[GGA-PBE] trigonal Pb3HfZrTiO9 [P3m1] (remark: doubtful: it includes the strain energy of another functional's geometry): ΔH_mix relative to Pb3Zr2TiO9 (P3m1) and Pb3Hf2TiO9 (P3m1) = 0.357 meV per atom